{"compound": "Ni(dmap)2 adsorbed on Ni/Si-terminated NiSi(111)", "system": "dmap: 1-dimethylamino-2-propoxide", "method": "rev-vdW-DF2", "remark": "this method missed its lab check; some starts fell apart, so it may be short-lived", "E_ads (negative if bound) [eV]": -2.56, "formation energy w.r.t. Ni(s) + CH4(g) + H2O(g) + NH3(g) + H2(g) [eV]": 7.26}
{"compound": "AlMe2Cl adsorbed on α-cristobalite SiO2(101) with 4.9 single silanols per nm²", "system": "coverage 0.61 per nm², intact", "method": "RPBE-D3//r2SCAN+rVV10", "remark": "the same calculation in r2SCAN+rVV10 missed its lab check; counts from the monomer, though the vapour can be largely dimers", "adsorption energy E_ads (negative = exothermic) [eV]": -1.13}
{"compound": "atomic Cl adsorbed on bare Si0.5Ge0.5(100), with buckled dimers (p(2×2))", "system": "coverage 0.82 per nm²", "method": "RPBE-D3//r2SCAN+rVV10", "remark": "the same calculation in r2SCAN+rVV10 missed its lab check; one random arrangement of the alloy", "adsorption energy E_ads (negative = exothermic) [eV]": -3.52, "adsorption energy referenced to half a gas-phase Cl2 molecule [eV]": -2.23}
{"compound": "CoCp2 adsorbed on fluorinated monoclinic HfO2(001), with 7.6 bridging F per nm²", "system": "molecularly adsorbed at 0.95 per nm²", "method": "HSE06-D3//r2SCAN+rVV10", "remark": "not checked against measurements; one of several forms of this termination; the surface is metastable, as it has a lower form", "adsorption energy E_ads (negative = exothermic) [eV]": -1.03}